formula  system  theory  remark  result
interstitial N in a stack of monoclinic HfO2(010) between Mo(110) electrodes with 5.6 more O per nm²  10.3 Å from the electrode's outer plane at interface 2, in the monoclinic HfO2, 9.4×10¹³ per cm²  HSE06 hybrid DFT  one site in one model; only one void was searched; not checked against measurements  formation energy at the metal gate Fermi level, chemical potential from N2 molecules 3.49 eV
C_N substitution in the TiN(001)/amorphous HfO2/TiN(001) sandwich  electrode surface layer at interface 1, local coordination 5×Ti, areal concentration 8.6×10¹³ cm⁻²  HSE06 hybrid DFT  one site in one model; not checked against measurements  E^f(E_F = E_F,electrode) with atomic chemical potentials μ from graphite and molecular N2 1.94 eV
Mg on Hf's site in a stack of amorphous HfO2 and amorphous SiO2 between TiN(001) electrodes with 1.7 more O per nm²  2.5 Å from the electrode's outer plane at interface 1 (with the amorphous HfO2), at a site bonded to 1 N + 6 O, 8.6×10¹³ per cm²  DFT (PBEsol)  one site in one model; not checked against measurements  formation energy at the electrode's Fermi level against hcp Mg and hcp Hf 1.40 eV